According to DFT (r2SCAN), LuSc3O6 in P1 has a net spin moment of 0.0 Bohr magnetons per atom.

At the r2SCAN+rVV10 level, TaSn2O6 in Cmmm shows a net spin moment of 0.0 Bohr magnetons per atom.

According to DFT (r2SCAN), Cs2ZnSiS4 in C2 has a net spin moment of 0.0 Bohr magnetons per atom.

According to DFT (r2SCAN), Al5GaFe6 in Cmmm has a net spin moment of 0.0 Bohr magnetons per atom.

At the DFT (r2SCAN) level, PtIr2O6 in Pnnm shows a net spin moment of 0.0 Bohr magnetons per atom.

At the DFT (r2SCAN) level, Mn22IrB6 in Fm-3m shows a net spin moment of 0.3 Bohr magnetons per atom.

According to r2SCAN+rVV10, MnLiRbTe2 in I-4m2 has a net spin moment of 0.0 Bohr magnetons per atom.

At the DFT-LDA level, BiPtNa in P6_3/mmc shows a net spin moment of 0.0 Bohr magnetons per atom.

At the DFT (r2SCAN) level, Be2InSi2N5 in C2 shows a net spin moment of 0.0 Bohr magnetons per atom.

At the r2SCAN+rVV10 level, PtTi3P2 in Pm (remark: the magnetic order is undecided) shows a net spin moment of 0.0 Bohr magnetons per atom.

At the DFT (r2SCAN) level, WVSi2 in Ibam shows a net spin moment of 0.0 Bohr magnetons per atom.

At the r2SCAN+rVV10 level, Bi in I4_1/amd shows a net spin moment of 0.0 Bohr magnetons per atom.

At the DFT (r2SCAN) level, ZnFe4TiSi2 in P4/mmm (remark: the magnetic order is undecided) shows a net spin moment of 0.1 Bohr magnetons per atom.

At the r2SCAN+rVV10 level, CrRuO5 in P-1 shows a net spin moment of 0.0 Bohr magnetons per atom.

According to r2SCAN+rVV10, AlZr2Sb2 in P1 (remark: the magnetic order is undecided) has a net spin moment of 0.0 Bohr magnetons per atom.

According to r2SCAN+rVV10, CrSeI in Pmmn (remark: the magnetic order is undecided) has a net spin moment of 1.0 Bohr magnetons per atom.

At the r2SCAN+rVV10 level, MgAgAs in Pnma shows a net spin moment of 0.0 Bohr magnetons per atom.

At the DFT (r2SCAN) level, Y2GeAs3 in P-3m1 shows a net spin moment of 0.0 Bohr magnetons per atom.

At the r2SCAN+rVV10 level, Sc2O5Se in P2_1/c shows a net spin moment of 0.0 Bohr magnetons per atom.

At the DFT (r2SCAN) level, FeNbHf2 in P4/nmm shows a net spin moment of 0.0 Bohr magnetons per atom.

At the r2SCAN+rVV10 level, BiNb2O7 in Pc shows a net spin moment of 0.0 Bohr magnetons per atom.

According to DFT (r2SCAN), In2O in Imma has a net spin moment of 0.0 Bohr magnetons per atom.

According to r2SCAN+U, LaCo2AlO5 in P3c1 has a net spin moment of 0.0 Bohr magnetons per atom.

At the DFT (r2SCAN) level, Zn3O2 in C222_1 shows a net spin moment of 0.0 Bohr magnetons per atom.